Ca11SnSb9 (Iba2) | r²SCAN+rVV10 | volume 29.6 Å³/atom
Ti2Mn3Ga (P6_3/mmc) | r²SCAN | volume 14.6 Å³/atom